1. fluorine interstitial defect in amorphous In-Ga-Zn oxide of metal composition In:Ga:Zn = 1:1:4, at a site where it rests at charge -1 as a fluoride ion, with F bonded to Zn at 2.01 Å, In at 2.40 Å, Zn at 2.49 Å, In at 2.57 Å, Fermi level at the conduction band minimum, against ½F2: HSE06 (relaxed in HSE06) (remark: a learned potential made the glass; not checked against measurements; one site in one model) ΔEf (charge -1) -2.73 eV